| formula | symmetry | system | functional | substitutional energy [eV] |
|---|---|---|---|---|
| Na3MoCl6 | P-31c | V substituting for Mo, 1 in 4 | MACE-MPA-0 (machine-learned potential) | -1.50 |